crystal  space group  case  functional  E(ε) − E(0) [meV per atom]  shear stress σs [GPa]
Fe2NbZrP2  Pmn2_1, orthorhombic  +1.5% shear strain between [001] and [010]  GGA-PBEsol  1.394  2.277